When the (100) surface of Ga4AlAs5 [Imm2] (4.0 Å film) is calculated with r2SCAN+D3(BJ), the electron affinity χ is 3.6 eV.
We ran rVV10 on the (0001) surface of β-Si3N4 [P63/m] (7.3 Å film) and found that its electron affinity χ is 4.0 eV. When Si3N4 (amorphous) is measured, the electron affinity is 2.1 eV.